| formula | symmetry | system | theory | result |
|---|---|---|---|---|
| alpha-Al$_2$O$_3$ | - | Al-site Zr adjacent to Al-site Ca, charge -1, spin 1/2, about C3 symmetry, nucleus: Al with 6 O at 1.84 to 2.01 Å, 3.53 Å from the atom with the most spin, mean of 3 alike | PBEsol on HSE06 geometries | ²⁷Al quadrupolar coupling constant -4.61 MHz; ∫(ρ↑ − ρ↓) dV over the atom's Voronoi cell 0.001 electrons |
| wurtzite AlN | P6$_3$mc | Al-site vanadium, charge -1, spin 3/2, about C1 symmetry, nucleus: Al with 4 N at 1.84 to 1.90 Å, 3.13 Å from the atom with the most spin | HSE06 hybrid DFT | ²⁷Al quadrupolar coupling constant -3.99 MHz; η$_Q$ 0.66; ∫(ρ↑ − ρ↓) dV over the atom's Voronoi cell 0.008 electrons; s-projected spin magnetization within the atom's PAW sphere 0.002 electrons; local p-channel spin population (PAW-sphere projection) 0.002 electrons; integrated d spin density inside the atomic PAW sphere 0.001 electrons |